CuMn3Br8 (C2/m)
functional: r2SCAN+U+rVV10
average Bader charge of Cu: 0.86 e
average Bader charge of Mn: 1.35 e
average Bader charge of Br: -0.61 e

triclinic LiAg2CaBr6 (P-1)
functional: HSE06
theoretical smallest direct band-gap energy Eg,dir: 0.49 eV

monoclinic Pd2Au6Al (C2/m)
functional: r2SCAN
mean ε2 over 800–2500 nm (interband only, no Drude term): 24

trigonal BiScTeO6 (P-31c)
functional: r2SCAN
B0: 139 GPa

monoclinic Tl2Fe(SeO3)2 (C2/m)
functional: r2SCAN+U+rVV10
AFM ordering temperature (TN): 1.4 K
mean-field ordering temperature: 7.7 K
paramagnetic Curie–Weiss temperature: -8.7 K

Sr2Au3AlSn4 (P-4m2)
functional: r2SCAN
CIELAB lightness L*: 78
redness (a*): -1
colour coordinate b*: 0.00
metric chroma C*ab: 1

orthorhombic LaPd2Au3 (Imm2)
functional: r2SCAN
bulk resistivity times mean free path along the axis where the product is largest: 50.1 ×10⁻¹⁶ Ω m²

monoclinic CoNi6Zn3 (P21/m)
functional: r2SCAN
mean atomic volume: 11.2 A^3/atom

Pb2BiFeO6 (C2/m)
functional: r2SCAN+U
formation energy: -1.28 eV/atom

orthorhombic Tl3AlCl6 (Cmc21)
functional: HSE06
theoretical band gap: 4.35 eV

orthorhombic ScMn2 (Cmcm)
functional: r2SCAN
Sc 3d projected DOS at the Fermi level (states/eV per Sc atom): 0.85
Mn 3d projected DOS at the Fermi level (states/eV per Mn atom): 0.49

monoclinic Cs4AgAuP2 (C2/m)
functional: r2SCAN+rVV10
P 3p PDOS per atom integrated over occupied states: 4.5
centroid of the occupied P 3p PDOS (E_VBM = 0): -1.54 eV

hexagonal SrCu3Ga2 (P6/mmm)
functional: r2SCAN
N(EF): 0.51 per eV per atom

rhombohedral AgBi2PdO6 (R3)
functional: r2SCAN
bulk resistivity times mean free path along the axis where the product is largest: 171 ×10⁻¹⁶ Ω m²
degree of transport spin polarisation: -20 %

rhombohedral La2NSe (R-3m)
functional: r2SCAN
B0: 95 GPa

AgCoF4 (Cmmm)
functional: r2SCAN+U
total magnetic moment per atom: 0.00 μ_B/atom

Sc5Pb3 (P63/mcm)
functional: r2SCAN
N(EF): 0.57 per eV per atom

orthorhombic BaCaF5 (Pmmm)
functional: r2SCAN
theoretical band gap: 0.00 eV

trigonal Zr6C2N (P-31m)
functional: r2SCAN
μ_Zr: 0.07 μ_B

hexagonal Hf3Ti2Sn3 (P63/mcm)
functional: r2SCAN
EFG Vzz (Hf): -8.04 ×10²¹ V/m²
EFG asymmetry parameter η at the Hf site: 0.95
absolute value of the nuclear quadrupole coupling constant of hafnium: 655 MHz
highest pure quadrupole resonance frequency of hafnium: 127 MHz
EFG Vzz (Ti): -2.65 ×10²¹ V/m²
EFG asymmetry parameter η at the Ti site: 0.00

cubic MnFeCoAl (F-43m)
functional: r2SCAN
G: 111 GPa
Young's modulus (Y): 258 GPa
Poisson's ratio ν: 0.16
mass density: 6.84 g/cm³
inverse volume compressibility: 128 GPa
universal anisotropic index: 0.56

tetragonal ThMo2Si2C (P4/mmm)
functional: r2SCAN
Im ε_inter at ħω = 0.5 eV: 55
Im ε_inter at ħω = 0.75 eV: 38
Im ε_inter at ħω = 1 eV: 30
Im ε_inter at ħω = 1.25 eV: 23
Im ε_inter at ħω = 1.5 eV: 30
Im ε_inter at ħω = 2 eV: 22

GaTe (C2/m)
functional: r2SCAN+rVV10
E above hull: 89 meV/atom
cohesive energy per atom: 3.10 eV/atom
mass density: 5.00 g/cm³
ΔEf with SOC: -0.321 eV/atom
measured: GaTe (monoclinic, C2/m): density 5.44 g/cm³

monoclinic BaLa2(Te3O8)(TeO3)2 (C2/c)
functional: r2SCAN
mean Ba Bader volume: 23.8 Å³
mean La Bader volume: 18.2 Å³
mean Te Bader volume: 19.6 Å³
mean O Bader volume: 14.9 Å³